Calculated properties

r²SCAN predicts that a Zn atom (bonded to 4 O at 1.88 to 2.13 Å) in amorphous InGaZnO4 (cooled at 270 K/ps) (defect-free, quenched sample 4) (remark: such values missed their lab check; a learned potential made the glass) has a ⁶⁷Zn quadrupolar coupling constant C_Q of -24.4 MHz and an asymmetry η_Q of the quadrupole coupling tensor of 0.66.
r²SCAN predicts that Cl diffusion along the Σ3(111)[1-10] symmetric tilt GB in bcc W (remark: this method missed its lab check) has an Arrhenius activation energy for diffusion along [1-10], including any point-defect formation term of 1.67 eV, an Arrhenius activation energy for diffusion along [11-2], including any point-defect formation term of 1.67 eV, an activation energy in the easiest direction minus the bulk value of -2.31 eV and an E_a,gb(min) − E_a,bulk + ΔE_seg of -4.80 eV.
r²SCAN+rVV10 predicts that polar orthorhombic Hf0.5Zr0.5O2 whose cation sites are 3.12% Gd and 3.12% Sc, with 1.56% of the O sites vacant to compensate (cell relaxed to zero stress, single Hf15Zr15GdScO63 SQS, all units switched together via the tetragonal structure) (remark: 4f levels left out) has a cell volume per cation at the saddle point of 33.68 Å³ and a calculated bandgap energy (at the transition state) of 4.2 eV.
scalar-relativistic Hartree-Fock gives the Sn–W pair (neutral atoms, isolated) (state: lowest found, energy reference: free atoms) (remark: not checked against measurements) an interatomic potential at 0.9 Å of 452.9 eV and an interatomic potential at 1 Å of 288.2 eV.
r²SCAN predicts that Ga replacing Hf near the interface of an amorphous HfO2 layer on amorphous InGaZn4O7 (d = 3.8 Å from interface 1 into a-HfO2, local coordination 7 × O) (remark: one site in one model; shallow levels aren't counted; includes a wider rearrangement of the stack; its depth differs with its charge) has a stable defect charge at E_F − E_V = 0, with E_V that of a-InGaZn4O7 of 1 e and a most stable charge state when E_F lies at the CBM of a-InGaZn4O7 of -1 e.
r²SCAN+rVV10 predicts that a freestanding (001)-oriented rutile TiO2 (P42/mnm) film 10 cation layers thick (2×2 supercell, 4 × (NH substituted for O) per 84 Å² cell on each surface) (remark: not checked against measurements) has a mean cation Bader charge Q_B in cation layer 1 from the surface, averaged over the upper and lower faces of 2.16 e, a mean cation Bader charge Q_B in cation layer 2 from the surface, averaged over the upper and lower faces of 2.27 e, a mean cation Bader charge Q_B in cation layer 3 from the surface, averaged over the upper and lower faces of 2.33 e, a mean cation Bader charge Q_B in cation layer 4 from the surface, averaged over the upper and lower faces of 2.34 e and a mean cation Bader charge Q_B in cation layer 5 from the surface, averaged over the upper and lower faces of 2.36 e.
r²SCAN on r²SCAN+rVV10 geometries gives a P atom (bonded to 3 Ru of the surface) of reacted PH3 (split into P (on Ru) and 3 × H (on Ru)) on adsorbate-free Ru(0001) (θ = 0.99 nm⁻²) (remark: other products may be lower) a Bader charge on P in the ground state of -0.06 e, a Q_Bader of P (final state, incl. core-hole charge) of -0.40 e and a ΔN_Bader of the adsorbate (core-hole state minus ground state, overestimates charge transfer) of 1.34.
r²SCAN+rVV10 predicts that rutile-type TiO2 with 2 substitutional Al on the Ti sublattice and 1 vacancy on the O sublattice per 16-formula-unit cell (lowest arrangement found, (001) film clamped to the lattice of RuO2, space group Fmm2, the ideal rutile cell's axes a ≤ b) (remark: this method missed its lab check; the rutile cell can't hold a distortion that may lower it; functionals disagree on whether it's polar; the cell is polar, so this may be a frozen ferroelectric's response; r2SCAN+rVV10 missed a lab check of how strain shifts anatase's soft mode; undoped rutile TiO2 comes out much too soft) has an a-axis soft-mode frequency of 92 cm-1, a frequency of the soft mode polarized along b of 92 cm-1, a soft TO mode frequency for E ∥ c of 57 cm-1, a fractional soft-mode contribution to ε_ion along a of 0.26, a soft-mode dielectric strength normalised to the sum over all polar phonons (E ∥ b) of 0.26 and a c-axis soft-mode contribution normalized to the c-axis ionic dielectric constant of 0.54.
RPBE ΔSCF on r²SCAN+rVV10 geometries gives a C atom (bonded to 3 F and C; one of 4 alike) of gaseous bis(hexafluoroacetylacetonato)palladium (Pd(hfac)2) (molecule in vacuo) (remark: its lab check passed, but lacked some of these elements) an E_B(C 1s) (E_vac = 0, calibrated to one experimental line) of 298.19 eV and a C 1s binding energy shift relative to C bonded to 4 H in gas-phase CH4 of 7.35 eV.
LDA gives HfO2 (polar orthorhombic Pca2₁) doped with Al on 6.25% of the cation sublattice and charge-balanced by vacancies on 1.56% of O sites ((001) epitaxial film, biaxial strain of -2%, alloy modelled by one Hf30Al2O63 SQS, spatially uniform switching by oxygen transit through the metal planes, via Pbcm) (remark: the same calculation in r2SCAN+rVV10 missed its lab check; real films switch at far lower fields) a forward-switching intrinsic E_c, from the steepest gradient of the energy–polarization path of 18.6 MV/cm and a homogeneous-switching coercive field from the path's steepest slope, backward of 15.5 MV/cm.
HSE06 on r²SCAN geometries predicts that an O atom (bonded to 3 Ga; 3.15 Å from the defect) at an O vacancy (charge 0; the missing O was bonded to 2 Ga and 2 Zn; nearest metals Ga at 1.4 Å, Ga at 1.6 Å, Zn at 2.3 Å, Zn at 2.8 Å and Zn at 2.9 Å) in a-GaZnO (Ga:Zn = 1:1) (remark: such values missed their lab check; a learned potential made the glass) has a C_Q(¹⁷O) of 5.57 MHz.
LDA predicts that anatase TiO2:Er,H (1 Er replacing Ti, 1 interstitial H, 8-formula-unit cell) (lowest-energy configuration found, relaxed to zero stress, space group P1, parent anatase axes with a ≤ b, single domain at 0 K and constant strain) (remark: the same calculation in r2SCAN+rVV10 missed its lab check; functionals disagree over twofold along one direction; functionals disagree on whether it's polar; the cell is polar, so this may be a frozen ferroelectric's response) has a minimum principal static relative permittivity of 23.0, an intermediate principal static dielectric constant of 35.6 and a static dielectric constant κ along the highest-permittivity principal axis of 46.6.
r²SCAN molecular dynamics gives a lattice Al atom given an initial recoil energy in aluminium nitride (space group P6_3mc) (WZ, PKA coordinated by 4 N, 192 atoms, 0 K, [0.91 -0.22 -0.69 -1] recoil, 48° to a PKA→bonded neighbor vector, impact parameter b = 0.9 Å for N 4.3 Å downrange) a maximum kinetic energy of any atom other than the PKA at a recoil energy of 11.9 eV of 1.0 eV, a maximum kinetic energy of any atom other than the PKA at a recoil energy of 14.3 eV of 2.0 eV, a maximum kinetic energy of any atom other than the PKA at a recoil energy of 17.2 eV of 1.7 eV, a maximum kinetic energy of any atom other than the PKA at a recoil energy of 20.6 eV of 1.7 eV, a maximum kinetic energy of any atom other than the PKA at a recoil energy of 24.8 eV of 2.1 eV and a maximum kinetic energy of any atom other than the PKA at a recoil energy of 29.7 eV of 2.8 eV.
r²SCAN on HSE06 geometries gives substitutional W on the Hf site (W_Hf) in monoclinic hafnium(IV) oxide (charge +1, spin 1/2, about C1 symmetry, nucleus: O with 1 W at 1.91 Å and 2 Hf at 2.15 to 2.19 Å, 1.91 Å from the atom with the most spin) (remark: in a test radical the isotropic part was over 25% off the all-electron value) an isotropic hyperfine interaction with the oxygen-17 nucleus of -0.12 MHz and an electron–nuclear dipolar coupling constant T for ¹⁷O (A∥ = A_iso + 2T) of -5.83 MHz.
transition-state theory on ωB97M-V//r²SCAN+rVV10 gives the reaction [C5H7O2]* + Mo(NtBu)2(NMe2)2 → NMe2* + [C5H7O2]Mo(NtBu)2(NMe2) (Mo(NtBu)2(NMe2)2 = bis(tert-butylimido)bis(dimethylamido)molybdenum) at a full inhibitor layer of acetylacetone (enol) (bound by Hacac + NH2* → C5H7O2* + NH3; 3.4 per nm²), less one molecule per cell, on amorphous Si3N4 with 4.3×10¹⁴ cm⁻² NH2 and 4.3×10¹⁴ cm⁻² NH (lateral cell area 1.16 nm², under 10 Pa of gas) (remark: not checked against measurements; crowded by its periodic images; from a constrained structure, not a true saddle; its edge-sharing tetrahedra may be unusually reactive; one patch of a glass that a learned potential made; the slab has a lower form; with estimated vibrations) a base-10 logarithm of the unimolecular rate constant from the adsorbed state in s⁻¹ at 250 °C of -32.3.
r²SCAN+rVV10 predicts that a missing Mo atom next to an adsorbed H atom in unsupported monolayer 2H-MoTe2 has a thermodynamically stable charge state with the Fermi level at mid-gap of 0.00 e.